DFT results

r²SCAN run on VGe2O6 [C2/c] finished: formation energy = -1.99 eV per atom
r2SCAN+SOC run on Ta3Mo3S5NSe6, isolated sheet, middle pair (remark: doubtful: the cells may differ in a second way, such as a distortion that only some of them made, so their differences needn't come from the stated change) finished: electronic density of states near the Fermi level (within about 0.4 eV) = 0.409 states/eV per atom
TASK run on Hf3TiS2Se6 [C2], isolated sheet, 2 layers finished: ionization energy = 5.97 eV
PBEsol run on Sc3Ag2Ga4 [C2/m] finished: average volume per atom = 17.7 Å^3/atom
r2SCAN+D3(BJ) run on LiIn2BiS2 [I-4m2] finished: electronic density of states near the Fermi level (within about 0.4 eV) = 0.094 states/eV per atom
HSE06 run on Ta2SnO6 [C2/c] finished: average distance from Ta to its 6 nearest neighbors = 2.001 angstrom
HSEsol run on SnGe [P6_3/mmc], (10-10)-oriented surface, 11.2 Å film, hydrogen-capped (remark: doubtful: this k-mesh is coarse for a metal) finished: conduction band minimum below the vacuum level = 3.75 eV
PBEsol run on BaB2GeO6 [R-3], S substituting for O, 1 in 24 finished: substitution energy = 3.89 eV
HSE06 run on manganese aluminum [Pmma], (100)-oriented surface, 21.3 Å film finished: computed band-gap energy = 0.00 eV
r²SCAN run on Ti3Fe2Al [P4/mmm], (101) surface, 8.3 Å film finished: specific surface energy = 2.45 J m-2
LDA run on Ca2PbI6 [P-31m] finished: directionally averaged hole effective mass (harmonic mean) = 0.945 m_0, Voigt–Reuss–Hill shear modulus = 9.25 GPa, Young's modulus (Voigt–Reuss–Hill average) = 23.90 GPa, C11 = 35.53 GPa, C12 = 11.79 GPa
r²SCAN run on Ti6PdIn [Pm-3], neutral Ti-on-Pd antisite, 32-atom cell finished: avg. 1NN radial relaxation around the defect (+ outward, − inward) = 0.005 angstrom, maximum displacement of a host atom from its unrelaxed position = 0.062 angstrom
PBEsol run on Ti6Ir7Al16 [Fm-3m], neutral O interstitial, 29-atom cell (remark: doubtful) finished: electronic density of states near the Fermi level (within about 0.4 eV) = 0.478 states/eV per atom
N12 run on PbSnTe2, (11-20) slab, about 9 Å thick ({110} on the underlying cubic axes) finished: ionization energy = 4.20 eV
LDA run on strontium zincate [P3_121], (10-10)-oriented surface, 11.4 Å film finished: specific surface energy = 1.38 J m-2
BLYP run on zinc-blende cuprous iodide, (110)-oriented surface, 6.3 Å film finished: specific surface energy = 0.06 J m-2
PBEsol run on NbV2Ga2 [C2/m], (001)-oriented surface, 14.5 Å film finished: specific surface energy = 2.70 J m-2
PBEsol run on Nb2VAu2 [I4/mmm], neutral vanadium-on-Au antisite defect, 25-atom cell finished: electronic density of states near the Fermi level (within about 0.4 eV) = 0.861 states/eV per atom
MS-B86bl run on FrPbCO3F [P-6m2] finished: electron band mass = 0.54 m_0
PBEsol run on TiMo2Al2, (100) slab, about 10 Å thick (on the ordered crystal's own axes), with Co for the outermost Al finished: net spin moment = 0.19 μB/atom
HSE06 run on Y4AgZn [P4/mmm], neutral vacant Y site (next to 4 Zn), 24-atom cell, from the pure elements (remark: doubtful: it includes the strain energy of another functional's geometry) finished: defect formation enthalpy ΔHf = 2.06 eV
LDA run on Nb7S12 [C2/m] finished: computed band-gap energy = 0.00 eV
PBEsol run on KBiSeTe [R3m], Cl substituting for Se, 1 in 7 finished: computed largest energy gap near the Fermi level = 1.085 eV, computed energy separation between the highest filled and lowest empty states = 0.000 eV
r²SCAN run on BaCuAs [P-6m2] finished: C44 = 30.72 GPa, Hill-averaged Poisson ratio = 0.231, polycrystalline P-wave velocity = 4.190 km/s, speed of sound (shear waves, polycrystal) = 2.477 km/s, elastic Debye temperature θD = 279.3 K